DFT (PBEsol) run on Al-Cu compound Al2Cu, (010) slab, about 8 Å thick ({110} on the underlying cubic axes), with Ru for the outermost Cu (remark: doubtful) finished: density of states within about 0.2 eV of the Fermi level = 0.388 states/eV per atom
DFT (PBEsol) run on V-Ni compound V3Ni2 (#69) finished: density of states within about 0.4 eV of the Fermi level = 0.948 states/eV per atom